| Formula | Symmetry | Theory | Calculated bandgap [eV] |
|---|---|---|---|
| Ca2LaNbO6 | I4/m | HISS | 5.23 |